According to r2SCAN, Sn3Ge2Si (P3m1) ((0001) biaxial strain, ε = -0.75%) has a DOS within ~0.4 eV of E_F of 0.128 states/eV per atom, a strain energy of 1.244 meV/atom and a mean in-plane stress (negative in compression) of -0.863 GPa.
At the r2SCAN level, Mn2ZnC (R-3m) shows a formation energy per atom of -0.11 eV/atom.
According to r2SCAN, La4SiGe3 (Cm) has a formation energy per atom of -0.89 eV/atom.
At the r2SCAN level, V4InC2As (P-6m2) shows an incompressibility of 180 GPa.
According to r2SCAN, ordered In0.5Al0.5BP2 (P3m1) has a V/N of 17.0 Å^3/atom.
At the EAM (force field) level, MoAl5 (P6_322) shows an energy relative to the P321 phase of 0.00 meV/atom.
At the r2SCAN level, LaInCu2Te4 (P2/m) (cell parameters taken from YInCu2Te4) shows a mean nearest-neighbor separation of 2.677 Å and an average distance from the La site to its 6 nearest neighbors of 3.159 Å.
At the MACE-MPA-0 (machine-learned potential) level, Sc2BiSb (P3m1) (P3m1 atomic arrangement with 12% mixed pairs) shows a V/N of 26.7 Å^3/atom.